crystal; space group; functional; result
monoclinic Pb5Se7; No. 12; PET-OMat-S (machine-learned potential); "G_H 7.87 GPa; E_VRH 21.72 GPa; Hill-averaged Poisson ratio 0.381; polycrystalline P-wave velocity 2.360 km/s; transverse elastic wave velocity in the polycrystal 1.036 km/s; Debye temperature (elastic) 112.1 K"
Zn2Hg2STe3; P3m1; Stillinger-Weber (force field); "G_H 18.21 GPa; E_VRH 48.85 GPa; elastic stiffness c11 73.43 GPa; elastic stiffness c12 39.15 GPa; elastic stiffness c13 38.25 GPa; elastic stiffness c33 85.24 GPa"